compound, symmetry, theory, Bethe–Salpeter C 1s photoabsorption cross section at the lowest-energy peak [Mb]
zabuyelite (Li2CO3), C2/c, the Bethe-Salpeter equation for an X-ray absorption spectrum (on r²SCAN's bands), 9.00
calcite-type cadmium carbonate, -, the Bethe-Salpeter equation for an X-ray absorption spectrum (on r²SCAN's bands), 8.80